{"compound": "U2PH2S", "space_group": "P-3m1", "method": "DFT-r2SCAN", "6d-projected electron count per U site in the occupied bands": 2.4, "5f-projected electron count per U site in the occupied bands": 3.0, "U 5f-band center vs. E_F (occupied states) [eV]": -0.91, "3p-projected electron count per P site in the occupied bands": 3.5, "P 3p-band center vs. E_F (occupied states) [eV]": -2.73, "1s-projected electron count per H site in the occupied bands": 1.0}